{"compound": "Cs3Rb2AgSb2", "space_group": "R-3m", "method": "GW (G0W0 from PBEsol)", "computed band gap [eV]": 1.62}
{"compound": "Ti2CuSn", "space_group": "P4/mmm", "method": "GGA-PBEsol", "elastic Debye temperature [K]": 364.9}
{"compound": "MoTeS4", "space_group": "P2/m", "system": "(100) in-plane biaxial strain of +2%", "method": "rVV10", "remark": "doubtful: it relaxed to a cell whose proportions differ from the given one's by over 8%", "magnetic moment [μB per atom]": 0.10}
{"compound": "Sc2ZrZn", "space_group": "P4/mmm", "method": "HSE", "lowest optical phonon at the zone centre (negative if imaginary) [cm⁻¹]": 119.5}
{"compound": "Y3NO3", "space_group": "R-3m", "method": "r²SCAN", "density [g/cm³]": 4.959, "mean distance to the nearest neighbour [Å]": 2.242, "lattice constant a [Å]": 6.791, "lattice constant c [Å]": 16.53, "mean distance from the Y site to its first shell of neighbours [Å]": 2.291}
{"compound": "B2NP", "space_group": "I-42d", "method": "PET-MAD-S 1.6 (machine-learned potential)", "elastic constant C44 [GPa]": 253.5, "Poisson's ratio (Hill average)": 0.143, "Vickers hardness (empirical estimate) [GPa]": 33.64, "longitudinal speed of sound in a polycrystal [km/s]": 12.91, "transverse speed of sound in a polycrystal [km/s]": 8.334, "elastic Debye temperature [K]": 1328}
{"compound": "CuPtAg4", "space_group": "C2/m", "method": "HSE", "remark": "without LO-TO splitting", "highest zone-center phonon [cm⁻¹]": 188}
{"compound": "SrZn2GaGe", "space_group": "I4mm", "method": "HSE", "lowest optical phonon at the zone centre (negative if imaginary) [cm⁻¹]": 72.94}
{"compound": "TaVMn", "space_group": "Imma", "method": "LDA", "remark": "doubtful: it includes the strain energy of another functional's geometry", "formation energy [eV per atom]": -0.22}
{"compound": "MgZn2O3", "space_group": "P3m1", "system": "(0001) in-plane biaxial strain of +1%", "method": "r²SCAN", "energy relative to the unstrained cell [meV/atom]": 1.882, "mean in-plane stress, positive in tension [GPa]": 2.530}
{"compound": "Zn2Cd2OTe3", "space_group": "C2", "method": "GGA-PBEsol", "formation energy [eV per atom]": -0.52}
{"compound": "AgIn4AlSe8", "space_group": "P-42m", "method": "LDA", "formation energy [eV per atom]": -0.52}
{"compound": "TiCrRu5Ir", "space_group": "Amm2", "system": "at a pressure of 12 GPa", "method": "r²SCAN", "lowest optical phonon at the zone centre (negative if imaginary) [cm⁻¹]": 109.8}
{"compound": "Zn7S3Te4", "space_group": "Imm2", "method": "PET-OMat-S (machine-learned potential)", "volume [Å³ per atom]": 25.3}
{"compound": "CaNi3Zn2", "space_group": "P6/mmm", "method": "GGA-PBEsol", "bulk modulus [GPa]": 117}
{"compound": "La2PdZn", "space_group": "Amm2", "method": "mBEEF", "remark": "doubtful: it includes the strain energy of another functional's geometry", "formation energy [eV per atom]": -0.61}
{"compound": "CsK2BiF6", "space_group": "R3", "system": "at 1.5 GPa", "method": "GGA-PBEsol", "remark": "without LO-TO splitting", "highest zone-center phonon [cm⁻¹]": 424}
{"compound": "Hf2SnSSe5", "space_group": "Cm", "system": "+2% uniaxial strain parallel to [010]", "method": "r²SCANh", "computed band gap [eV]": 0.73}
{"compound": "ScRhPtPd", "space_group": "Pmmm", "method": "mBEEF", "formation energy [eV per atom]": -0.90}
{"compound": "V3Mo", "space_group": "Cmcm", "method": "r²SCAN", "lattice constant a [Å]": 6.047, "lattice constant b [Å]": 8.474, "lattice constant c [Å]": 4.307, "density [g/cm³]": 7.486, "mean distance to the nearest neighbour [Å]": 2.560}
{"compound": "SrCaAl2Si2O8F2", "space_group": "C2", "system": "(010) in-plane biaxial strain of -0.75%", "method": "PBE0", "computed smallest direct gap [eV]": 7.969}
{"compound": "Cd6SeS3Te2", "space_group": "C2", "method": "SevenNet-l3i5+D3(BJ) (machine-learned potential)", "bulk modulus [GPa]": 51}
{"compound": "SrRhSn", "space_group": "P4/nmm", "system": "+2% uniaxial strain along [110]", "method": "r²SCAN", "volume [Å³ per atom]": 26.0}
{"compound": "Hf3Se4Te2", "space_group": "P-3m1", "method": "HSE06+D3(BJ)", "density of states within about 0.2 eV of the Fermi level [states/eV per atom]": 0.092}
{"compound": "ZnLaAg2", "space_group": "R-3m", "system": "cell parameters taken from MgLaAg2", "method": "WC", "density of states within about 0.2 eV of the Fermi level [states/eV per atom]": 0.766, "mean Fermi velocity [10⁵ m/s]": 4.795}
{"compound": "LaYTl2Te4", "space_group": "P2/m", "method": "GGA-PBEsol", "remark": "doubtful", "static dielectric constant": 21.7}
{"compound": "Ti2As", "space_group": "I4/mmm", "method": "HSE", "density of states within about 0.2 eV of the Fermi level [states/eV per atom]": 0.475}
{"compound": "Ru3Ir2Ag", "space_group": "P3m1", "method": "MACE-MPA-0 (machine-learned potential)", "shear modulus (Hill average) [GPa]": 128.2, "Young's modulus (Hill average) [GPa]": 330.8, "elastic constant C11 [GPa]": 546.5, "elastic constant C12 [GPa]": 198.0, "elastic constant C13 [GPa]": 127.2, "elastic constant C33 [GPa]": 407.6}
{"compound": "K3O4F", "space_group": "I4/mmm", "method": "GGA-PBEsol", "remark": "without LO-TO splitting", "highest zone-center phonon [cm⁻¹]": 1206}
{"compound": "RbMgInBr6", "space_group": "P312", "system": "cell parameters taken from RbCdInBr6", "method": "HSE", "computed smallest direct gap [eV]": 3.993}
{"compound": "MgZnPb2Br8", "space_group": "C2/m", "system": "-1.5% uniaxial strain parallel to [010]", "method": "HSE06+D3(BJ)", "volume [Å³ per atom]": 29.2}
{"compound": "ZrIr2", "space_group": "Cmmm", "system": "cell parameters taken from TiIr2", "method": "HISS", "density of states within about 0.2 eV of the Fermi level [states/eV per atom]": 0.381}